Simulation summary

Task: estimate the PBEsol result for K<sub>5</sub>HBr<sub>4</sub>(001) surface (No. 139) (16.0 Å film).
Answer: electron affinity 1.35 eV

Q: What does LDA give for gallium orthotantalate(110) surface (No. 109) (11.6 Å film)?
A: The electron affinity is 5.69 eV.

Task: estimate the PBEsol result for ordered Zr<sub>0.5</sub>Ti<sub>0.5</sub>O<sub>2</sub>(001) surface (No. 4) (15.3 Å film).
Answer: electron affinity 1.47 eV

Q: What does TPSS give for Sr<sub>2</sub>RuH<sub>6</sub>(110) surface (No. 225) (8.0 Å film)?
A: The electron affinity is 1.89 eV.

Task: estimate the HISS result for PbSn<sub>4</sub>S<sub>5</sub>(100) surface (No. 79) (13.7 Å film).
Answer: electron affinity 3.33 eV

Task: estimate the HSE06 result for Ag<sub>2</sub>GeSiS<sub>4</sub>(010) surface (No. 31) (12.8 Å film).
Answer: electron affinity 3.39 eV

Task: estimate the HSE06 result for La<sub>2</sub>NSeF(110) surface (No. 12) (11.4 Å film).
Answer: electron affinity 2.14 eV

Q: What does optB88-vdW give for the (11-20) surface of SrZn2F6 (P-31m) (5.3 Å film)?
A: The electron affinity is 3.62 eV.

Q: What does LDA give for a nanosheet of WSSe (No. 62) (2 layers)?
A: The electron affinity is 4.04 eV.

Q: What does HISS give for ordered Mg<sub>0.25</sub>Zn<sub>0.75</sub>S(010) surface (No. 8) (5.8 Å film)?
A: The electron affinity is 2.80 eV.

Task: estimate the r2SCAN result for a substitutional gallium impurity at the aluminum site (Ga<sub>Al</sub>) in a sheet of AlAsSiS (1 in 12) (remark: doubtful).
Answer: electron affinity 3.83 eV

Q: What does optPBE-vdW give for the (001) surface of Rb4OBr2 (I4/mmm) (8.5 Å film)?
A: The electron affinity is 2.00 eV.